Calculations on the Li_Mg defect (4-fold site) in Mg₃BN₃ (magnesium boron nitride) (space group #123) (1 out of 24) with r2SCAN+rVV10 (remark: doubtful) yield a substitution energy of 1.69 eV. Calculations on the V_Cl× defect (site 1 of 2) in Fr₂AsCl₅ (space group #107) (32 atoms/cell) with HISS yield a computed widest gap near the Fermi level of 2.945 eV, a computed gap between filled and empty levels of 2.945 eV, a net spin moment of the cell of 1 μB and a largest spin moment on one atom of 0.515 μB. Calculations on La₄CuZn (space group #123) with HSE12 yield a computed band gap of 0.00 eV. Calculations on the As_S defect (site 6 of 8) in TiSn₃S₈ (space group #156) (1 out of 24) with MS0 (remark: doubtful: the moment doesn't fit the electron count, so bands are partly filled on this k-mesh) yield a computed widest gap near the Fermi level of 0.416 eV and a computed gap between filled and empty levels of 0.000 eV. With HISS, we obtain for the SiGe(001) surface (space group #91) (6.9 Å thick hydrogen-passivated film) a computed smallest direct gap of 2.858 eV. Calculations on Sn₂PbSi₃C₄Ge₂ (space group #1) with PBEsol yield a computed band gap of 0.00 eV. With HSE06, we obtain for BaSrTl₄S₄ (space group #10) a computed band gap of 2.09 eV. Calculations on the Zr_Nb defect (site 1 of 2) in TaNb₂N₃ (space group #164) (1 out of 16) with HSE06 yield a substitution energy of -0.89 eV. With LC-ωPBE, we obtain for the Au_Mn defect in Sc₂MnS₄ (space group #12) (1 out of 4) (remark: doubtful) a computed widest gap near the Fermi level of 5.051 eV and a computed gap between filled and empty levels of 5.051 eV. Calculations on the Sn_Ga defect (site 1 of 5) in Ba₂CuGa₇ (space group #35) (1 out of 21) with r²SCAN (remark: doubtful) yield a density of states within about 0.4 eV of the Fermi level of 0.322 states/eV per atom. Calculations on the K_Sr defect in SrNiSn₃ (space group #107) (1 out of 5) with HSE06 yield a density of states within about 0.4 eV of the Fermi level of 0.300 states/eV per atom. With HSE06, we obtain for In substituting for Au (site 1 of 3) in La2Au4Ga3Si (space group C222) (1 in 12) a density of states within about 0.4 eV of the Fermi level of 0.367 states/eV per atom. With WC, we obtain for the S_O defect (next to 3 Ni) in Ni₃Zn₂O₈ (space group #12) (6.25% S doping) a net spin moment of the cell of 2 μB and a largest spin moment on one atom of 0.449 μB. With HSE06, we obtain for Sr₂AlO₃H (space group #107) a computed widest gap near the Fermi level of 5.247 eV and a computed gap between filled and empty levels of 5.247 eV. Calculations on the Ga_Sn defect in A15 Mo₃Sn (1 out of 8) with OFR2 yield a density of states within about 0.4 eV of the Fermi level of 0.569 states/eV per atom. With r2SCAN+D4, we obtain for the GaAl₂PAs₂(100) surface (space group #71) (d_slab = 7.2 Å) (remark: doubtful: it includes the strain energy of another functional's geometry) a surface energy of 0.75 J/m2.